Formula, Symmetry, Case, Theory, Result
tetragonal TaGeBi, "P4/nmm, #129", -, PET-OMat-S (machine-learned potential), volume per atom 21 Å³ per atom
orthorhombic InGa3Al2N6, "C222, #21", -3% isotropic strain within the (001) plane, PET-OMAD-S (machine-learned potential), strain energy E_s 16.49 meV per atom; avg. in-plane stress (+ = tension) -7.781 GPa
rhombohedral Al4BN4Sb, "R3m, #160", under an applied pressure of 1 GPa, GGA-PBEsol, DOS near E_F (about ±0.2 eV) 0.115 states/eV per atom
hexagonal BaPt3Cu2, "P6/mmm, #191", -2.4% strain applied along the [0001] axis, HSE, calculated band gap E_g 0.0 eV
monoclinic ordered Sn0.5Ge0.5O2, "Cm, #8", -, GW (G0W0 from PBEsol), calculated E_g^dir 3.276 eV
monoclinic TaNbWS6, "Cm, #8", -, LDA, volume per atom 18 Å³ per atom
trigonal Sc2H2ClBr3, "P3m1, #156", -, rev-vdW-DF2, calculated band gap E_g 2.6 eV
1T-MoS2, -, under an applied pressure of 2 GPa, mBEEF, calculated band gap E_g 0.0 eV
tetragonal Ti3Pd4, "I4/mmm, #139", -, PBEsol+SOC, DOS near E_F (about ±0.2 eV) 0.984 states/eV per atom
SrLa2SnO6, R-3, -, MACE-MPA-0 (machine-learned potential), formation enthalpy -2.9 eV atom⁻¹
orthorhombic Ni3Cu2Zn3, "Immm, #71", -, r²SCAN, cell length a 2.773 Å; b-axis length 4.079 Å; cell length c 16.43 Å; ρ 8.922 g/cm^3; avg. NN distance r_NN 2.459 Å; shortest Ni nearest-neighbour distance 2.448 Å
hexagonal ZrTe, "P63mc, #186", -, SCAN, ΔE (vs. P-6m2 phase) 592.5 meV per atom